Re3Ni (space group P63/mmc) by r2SCAN => elastic shear modulus 189 GPa, Young's modulus 483 GPa
O9 Pb2 V3 (space group Cc, monoclinic), (010) slab by r2SCAN+U => E_ads (H₂O, metal/metalloid ion site) -0.93 eV
Ca2CrWO6 (space group P21/c) by HSE06 => theoretical min. direct gap 1.03 eV, ρ 6.06 g/cc, formation energy ΔEcp relative to the most competing phases 59 meV atom⁻¹
Pt2 Sr5 Zn5 (space group C2/m, monoclinic), neutral vacancy on the Zn sublattice (VZn) by r2SCAN => net moment change per monovacancy (ΔM_vac) 0.00 μB